[r2SCAN+rVV10] pristine TiN(100), MoOCl4 adsorbed on a full inhibitor layer of pyridine (bound by pyridine → C5H4N* + ½ H2; 4.5 per nm²), cell footprint 1.78 nm² (remark: not checked against measurements; the adsorbed precursor is ionized, so this holds only at about one per cell): molecular adsorption energy (negative if bound) = -2.77 eV
[rev-vdW-DF2//r2SCAN+rVV10] bare Ru(0001) surface, bis(ethylcyclopentadienyl)ruthenium adsorbed on a full inhibitor layer of acetic acid (bound by AcOH → C2H3O2* + ½ H2; 7.6 per nm²), cell footprint 1.57 nm² (remark: not checked against measurements): molecular adsorption energy (negative if bound) = -0.42 eV